First-principles data

compound	space group	functional	strongest infrared line [cm-1]	strongest infrared line's intensity [km/mol]	total infrared intensity [km/mol]	highest polar longitudinal frequency [cm-1]
Ag3CoF6	P21/c	r2SCAN+U and HSE06	435	439	2519	552
cubic perovskite SrSiO<sub>3</sub>	-	DFT (r2SCAN)	342	4162	5174	783
PtS	P42/m	DFT (r2SCAN)	381	27.5	82.9	401
BaBeF4	Pnma	DFT (r2SCAN)	802	477	1985	950
triclinic BaCdP<sub>2</sub>O<sub>7</sub>	P-1, triclinic	DFT (r2SCAN)	1057	1265	6934	1226
alpha-BiBr	C2/m	r2SCAN+rVV10 and r2SCAN	66	93.8	249	157
cubic BaCl<sub>2</sub>	-	r2SCAN+rVV10 and r2SCAN	135	419	419	210
Ba2HoSbO6	Fm-3m	DFT (r2SCAN)	614	3024	8176	712
monoclinic SrAl<sub>4</sub>O<sub>7</sub>	C2/c, monoclinic	DFT (r2SCAN)	757	1288	7529	1016
Cu2ZnSiSe2S2	Fmm2	DFT (r2SCAN)	454	545	1946	483
Er2Zn(SO4)2(TeO3)2	P-1	DFT (r2SCAN)	1164	2305	14197	1229
triclinic SrMgFe(PO<sub>4</sub>)<sub>2</sub>	P-1, triclinic	r2SCAN+U and HSE06	1062	907	8131	1170